Simulation summary

Calculations on an O atom (neighbours Ga at 1.80 Å (which has 4 O), Zn at 1.94 Å (4 O), Zn at 1.95 Å (4 O)) in a-InGaZnO4 model prepared by cooling at 3 K/ps (defect-free, quenched sample 1, 1 eV broadening, energy scale calibrated to ZnO's measured peak) with LAK with a full core hole on r2SCAN geometries (remark: not checked against measurements; a learned potential made the glass) yield a σ_peak (O K-edge absorption, 1st of 3 peaks) of 0.84 Mb, a maximum cross-section σ_max of O K-edge absorption peak 2 of 3 of 1.00 Mb and an absolute height of the 3rd of 3 oxygen K-edge absorption peaks of 0.38 Mb.
Calculations on H2 adsorbed on methylated amorphous SiO2 (a model of SiOCH), with 2.8 Si-CH3 and 1.4 OH per nm², carrying the product of O-H* + Mo(NtBu)2(NMe2)2 → O-Mo(NtBu)2(NMe2)* + HNMe2 (1.45 nm² cell) with transition-state theory on HSE06-D3(BJ)//r2SCAN+rVV10 (remark: not checked against measurements; one patch of a glass that a learned potential made; the reference surface relaxed to a lower form; the slab may have a lower form) yield a log10(k_des/s⁻¹) for molecular desorption at 350 °C of 13.1 and a log10(k_des/s⁻¹) for molecular desorption at 450 °C of 13.0.
Calculations on a C atom (in C4H11OSi; bonded to 3 H and Si, and to Ru of the surface) of reacted SiMe3(OEt) (split into C4H11OSi (on Ru) and CH3 (on Ru)) on adsorbate-free Ru(0001) (coverage 0.99 per nm²) with RPBE ΔSCF on r2SCAN+rVV10 geometries (remark: not checked against measurements; other products may be lower) yield a core-level C 1s binding-energy shift (relative to C bonded to 3 H and Si in gaseous SiMe3(OEt), after adding the adsorbate-free surface's work function) of -1.30 eV.
Calculations on an ordered monolayer of the thiol C11H24OS (R-SH → RS* + H*, R = 11-hydroxyundecyl, H* on a surface anion) on pristine m-HfO2(-111) (2.29 molecules per nm², 1 per cell) with rev-vdW-DF2 (remark: not checked against measurements) yield a reaction energy per molecule relative to the uncoated surface and gas-phase molecules (negative = favorable) of -2.45 eV and an area-normalized reaction energy with respect to the uncoated substrate and the vapor (negative values favorable) of -5.6 eV/nm².